First-principles data

- wurtzite AlP, at a pressure of 0.5 GPa: r²SCAN+D3(BJ) cell volume per atom 20.2 Å³ per atom